DFT results

reaction N2H4* → 2 NH2* on Ru(0001) precovered with 1.3 dmbd per nm², 1.59 nm² cell, dmbd: 2,3-dimethylbutadiene
functional: harmonic transition-state theory on optB88-vdW//rev-vdW-DF2
remark: the same calculation in rev-vdW-DF2 missed its lab check on clean surfaces' barriers
200 °C forward rate constant, log10(k/s⁻¹): 9.5
300 °C forward rate constant, log10(k/s⁻¹): 10.2
400 °C forward rate constant, log10(k/s⁻¹): 10.6
log10 of the site-normalized backward rate constant in s⁻¹ at unit coverages, 300 °C: -6.6

the reaction Mo(N(CH3)2)4* → Mo(CH3NCH2)(N(CH3)2)3* + H* on Mo(110) precovered with 14.3 Zn per nm², 1.75 nm² cell
functional: harmonic transition-state theory on rev-vdW-DF2
remark: this method missed its lab check on clean surfaces' barriers; the barrier may be too high, as the path starts above the reactants' lowest state; may be too fast, as any rise to the separated fragments isn't counted
200 °C forward rate constant, log10(k/s⁻¹): -4.3
300 °C forward rate constant, log10(k/s⁻¹): -1.8
400 °C forward rate constant, log10(k/s⁻¹): -0.1
log10 of the reactive uptake coefficient per gas-surface collision at T = 300 °C: -11.5

reaction Ni(EtCp)2* → Ni(EtCp)* + (EtCp)* on Al/Ni-terminated NiAl(110) precovered with 11.0 H per nm², 1.64 nm² cell
functional: harmonic transition-state theory on rev-vdW-DF2
remark: this method missed its lab check on clean surfaces' barriers; may be too fast, as any rise to the separated fragments isn't counted
200 °C forward rate constant, log10(k/s⁻¹): 5.7
300 °C forward rate constant, log10(k/s⁻¹): 6.7
400 °C forward rate constant, log10(k/s⁻¹): 7.4

the reaction chd* → cyclo[CH2CHCHCHCHCH]* + H* on Rh(111) precovered with 7.9 CO per nm², 1.01 nm² cell, chd: 1,3-cyclohexadiene
functional: harmonic transition-state theory on rev-vdW-DF2
remark: this method missed its lab check on clean surfaces' barriers
200 °C forward rate constant, log10(k/s⁻¹): 10.7
300 °C forward rate constant, log10(k/s⁻¹): 11.0
400 °C forward rate constant, log10(k/s⁻¹): 11.3
log10 of the site-normalized backward rate constant in s⁻¹ at unit coverages, 300 °C: 7.9

splitting of surface-bound SiH2Cl2 into adsorbed SiH2Cl and one chlorine adatom on the silicon-terminated (110) face of Mo3Si precovered with 17.7 molybdenum atoms per square nanometer, 1.35 nm² cell
functional: harmonic transition-state theory on r²SCAN+rVV10//rev-vdW-DF2
remark: the same calculation in rev-vdW-DF2 missed its lab check on clean surfaces' barriers; an adsorbed state may be short-lived; it may split as it lands; may be too fast, as any rise to the separated fragments isn't counted; a reactant or product has no intact minimum; further bonds break past the saddle
200 °C forward rate constant, log10(k/s⁻¹): 12.2
300 °C forward rate constant, log10(k/s⁻¹): 12.3
400 °C forward rate constant, log10(k/s⁻¹): 12.4

reaction cyclo[C(CH3)CH2CH2CHCH]* → MeCpH* + H* on Ir(100), MeCpH: 1-methylcyclopentadiene
functional: harmonic transition-state theory on RPBE//rev-vdW-DF2
200 °C forward rate constant, log10(k/s⁻¹): 11.8
300 °C forward rate constant, log10(k/s⁻¹): 12.0
400 °C forward rate constant, log10(k/s⁻¹): 12.2
log10 of the site-normalized backward rate constant in s⁻¹ at unit coverages, 300 °C: 4.9

H loss from Si3H8* to give SiH3SiH2SiH2* and H* on the Si-terminated (112) facet of tetragonal-phase MoSi2 already carrying 6.5 Br adatoms per nm², 1.24 nm² cell
functional: harmonic transition-state theory on RPBE//rev-vdW-DF2
remark: the surface itself rearranges; the layer has a lower arrangement that the search missed; the layer rearranges into a higher form than its reference, and a lower one may exist; the reactant is unbound in this method, so this means little
200 °C forward rate constant, log10(k/s⁻¹): -6.9
300 °C forward rate constant, log10(k/s⁻¹): -3.7
400 °C forward rate constant, log10(k/s⁻¹): -1.4

dissociation of adsorbed SiHF3 into adsorbed SiHF2 and F on the Co/Si-terminated CoSi2(110) surface
functional: harmonic transition-state theory on r²SCAN+rVV10//rev-vdW-DF2
remark: the same calculation in rev-vdW-DF2 missed its lab check on barriers; it probably has a faster way to split
200 °C forward rate constant, log10(k/s⁻¹): 2.2
300 °C forward rate constant, log10(k/s⁻¹): 3.8
400 °C forward rate constant, log10(k/s⁻¹): 4.9
log10 of the site-normalized backward rate constant in s⁻¹ at unit coverages, 300 °C: -0.3
log10 of the reactive uptake coefficient per gas-surface collision at T = 300 °C: -9.1